Compound & System & Method & Result \\
\hline
gaseous ZrF2Cl2 & name: dichlorodifluorozirconium & ωB97M-V without VV10//ωB97X-D3(BJ) & permanent electric dipole moment 0.04 D \\
gaseous Nb(SiH2I)I4 & - & ωB97X-D3(BJ) & magnitude of the dipole moment 1.41 D \\
gaseous Sn(NH2NH)Cl3 & - & ωB97X-D3(BJ) & magnitude of the dipole moment 3.81 D \\
gaseous RuH(SiHCl2)(CO)4 & - & ωB97X-D3(BJ) & magnitude of the dipole moment 3.75 D \\